DFT results

Task: estimate the HISS result for defect complex of an oxygen vacancy and an added nitrogen atom near the a-HfO2/a-SiO2 heterointerface (at a depth of 2.0 Å in amorphous HfO2 from interface 1) (remark: one site in one model; a metastable level in HSE06; the same calculation in HSE06 missed its lab check).
Answer: Et − Ev (+2/+1), a-HfO2 2.14 eV, Et − Ev (+1/0), a-HfO2 2.18 eV and Et − Ev (0/-1), a-HfO2 1.77 eV

Q: What does HISS give for oxygen interstitial close to the amorphous HfO2/amorphous Al2O3 interface (z = 4.9 Å into a-Al2O3 (z = 0 at interface 1), bonding neighbors: q = 0, 2 Al + 1 O, and q = -2, 3 Al) (remark: one site in one model; a metastable level in HSE06; the defect moves or rebonds away from this site; not converged with the cell's size; its depth differs with its charge; the same calculation in HSE06 missed its lab check)?
A: The Et − Ev (0/-1), a-HfO2 is 2.92 eV and the Et − Ev (-1/-2), a-HfO2 is 2.34 eV.